DFT results

crystal & symmetry & system & functional & remark & ionization potential (IP) [eV] & measured \\
\hline
YCl3 & C2/m & sheet, 2 layers & HSE06@PBE & - & 9.27 & - \\
LaO$_6$Sc$_2$Y & Cm, no. 8 & (010) surface plane, 6.9 Å thick & TPSS & - & 4.40 & - \\
alpha-germanium & - & (111) surface plane, 6.6 Å film with H-terminated surfaces & PBE+D3(BJ) & - & 4.63 & - \\
WMoO6 & Pm & sheet, 2 layers & PBE0@PBE & doubtful & 9.16 & - \\
zincblende aluminum antimonide & - & (110) surface plane, 11.0 Å thick & SCAN & - & 5.05 & ionisation energy 5.22 eV (single crystal, (110) face, 2e+17 carriers per cm³, 300 K, p-type, photoemission threshold) \\
HfO2 & Pca21 & (100) surface, 7.8 Å film & LDA & doubtful: a label or description may not fit the structure that was computed & 7.53 & - \\
Cd$_2$Se$_3$Zn & I$\bar{4}$m2, no. 119 & (100) surface plane, 8.5 Å thick & PBE & - & 5.67 & - \\
aluminum niobate & Cmmm, no. 65 & (010) surface plane, 6.5 Å thick & LDA & - & 7.39 & - \\
C$_2$HfSi & R3m, no. 160 & (11$\bar{2}$0) surface plane, 9.9 Å thick & PBE & - & 3.72 & - \\
bismuth selenochloride & Pnma, no. 62 & (001) surface plane, 7.5 Å thick & HSE06@PBE & - & 6.40 & - \\
AlAs$_2$In$_2$Sb & Imm2, no. 44 & (100) surface plane, 6.4 Å thick & WC & - & 4.83 & - \\
LaYO3 & P3m1 & (11-20) surface, 5.7 Å film & LDA & - & 4.05 & - \\
silicon nitride & - & slab model of the (0001) surface, about 7 Å thick, with antimony in place of the outermost nitrogen & PBE & - & 5.21 & - \\
wurtzite germanium carbide & P6$_3$mc, no. 186 & (10$\bar{1}$0) surface plane, 11.3 Å film with H-terminated surfaces & r2SCAN & - & 4.48 & - \\
CGeSi$_2$ & Pmn2$_1$, no. 31 & (100) surface plane, 6.7 Å thick & LDA & - & 5.05 & - \\
gallium telluride & R3m, no. 160 & 2D form, thickness 1 layer & PBE+D3(BJ) & - & 5.33 & GaTe (C2/m): ionisation energy 4.95 eV \\
CuPt-ordered Ga2AsSb & R3m & (11-20) surface, 6.4 Å film & PBE & - & 4.78 & - \\
Al$_2$Ga$_3$Sb$_5$ & - & slab model of the (11$\bar{2}$0) surface, film thickness ~9 Å, {110}-oriented with respect to the parent cubic axes, As in place of the outermost Sb & PBE & - & 4.83 & - \\
Pb$_4$Se$_5$Sn & I4/mmm, no. 139 & (100) surface plane, 8.6 Å thick & HSE06 & - & 4.74 & - \\
potassium hexafluoroarsenate & R$\bar{3}$, no. 148 & (11$\bar{2}$0) surface plane, 7.4 Å thick & PBEsol & - & 9.61 & - \\
Ga$_2$SeTe & R3m, no. 160 & 2D form, 3-layer-thick film & PBEsol+D3 & doubtful & 5.45 & - \\
InGaPAs & R3m & (11-20) surface, 6.1 Å film & PBE & - & 5.10 & - \\
GaInP$_2$ & P3m1, no. 156 & (11$\bar{2}$0) surface plane, 8.0 Å thick & r2SCAN & - & 5.64 & - \\
zinc silicon nitride & P3m1, no. 156 & (11$\bar{2}$0) surface plane, 6.1 Å thick & PBE & - & 5.38 & - \\
wurtzite cadmium sulfide & P6$_3$mc, no. 186 & (11$\bar{2}$0) surface plane, 4.2 Å thick & PBE0@PBE & - & 7.22 & CdS (P63mc): ionisation energy 7.21 eV \\
tetragonal scheelite bismuth vanadate & - & (001) surface plane, 5.8 Å thick & PBE & - & 7.03 & - \\
β-cristobalite silica & I$\bar{4}$2d, no. 122 & (110) surface plane, 8.8 Å thick & PBEsol & - & 8.18 & SiO2 (amorphous): ionisation energy 9.4 eV \\
alpha-lithium aluminate & - & (11$\bar{2}$0) surface plane, 8.4 Å thick & PBE & - & 5.86 & - \\
S$_3$TeZn$_4$ & P3m1, no. 156 & (11$\bar{2}$0) surface plane, 7.8 Å thick & RPBE & - & 5.44 & - \\
HfS$_6$Zr & Pm, no. 6 & 2D form, 2-layer-thick film & PBE+D3(BJ) & doubtful & 5.96 & - \\
AlAs$_2$B$_3$P$_2$ & R3m, no. 160 & (11$\bar{2}$0) surface plane, 3.4 Å thick & PBE+D3(BJ) & - & 5.44 & - \\
Cd$_2$SeTe & P3m1, no. 156 & (11$\bar{2}$0) surface plane, 6.8 Å thick & optB88-vdW & - & 5.76 & - \\